DFT results

Formula & Symmetry & Method & Remark & Highest Γ-point phonon frequency [cm^-1] & expt. \\
\hline
lonsdaleite (C) & P63/mmc & LDA & without LO-TO splitting & 1336 & C (diamond, Fd-3m): highest zone-centre phonon = 1331 cm⁻¹ (Raman) \\